Within PET-MAD-S 1.6+D3(BJ) (machine-learned potential), RbCa$_{2}$Cl$_{5}$ (space group Immm) is found to have a bulk modulus B of 30 GPa.

Within rVV10, ZrWSe$_{3}$Te (space group P3m1) is found to have a bulk modulus B of 38 GPa.

Cu$_{2}$CdSiSeTe$_{3}$ (space group Cm) was studied in SevenNet-l3i5 (machine-learned potential), where its bulk modulus B equals 50 GPa.

Within MACE-MPA-0 (machine-learned potential), Pd$_{2}$Cu$_{3}$ (space group C2/m) is found to have a bulk modulus B of 143 GPa.